{"compound": "Pt3Hf5", "space_group": "I4/mcm, No. 140", "system": "neutral missing hafnium atom (15-fold site), 32-atom supercell, Hf-rich conditions", "method": "PET-OMat-S (machine-learned potential)", "energy of formation [eV]": 2.23}
{"compound": "Sn4Ir4Sr3", "space_group": "I-42m, No. 121", "system": "neutral missing tin atom, 33-atom cell, μi = μi(pure element)", "method": "vdW-DF-C09", "remark": "doubtful: it includes the strain energy of another functional's geometry", "energy of formation [eV]": 3.43}
{"compound": "In2Ag7Au3", "space_group": "P3m1, No. 156", "system": "neutral missing indium atom (next to 6 Ag and 6 In), 48-atom cell, μi = μi(pure element)", "method": "r2SCAN+rVV10", "remark": "doubtful", "energy of formation [eV]": -0.08}
{"compound": "ordered SnS0.2Te0.8", "space_group": "C2/m, No. 12", "system": "neutral interstitial oxygen atom, 30-atom cell, μi = μi(pure element)", "method": "r2SCAN+rVV10", "remark": "doubtful: the cells may differ in a second way, such as a distortion that only some of them made, so their differences needn't come from the stated change", "energy of formation [eV]": -1.17}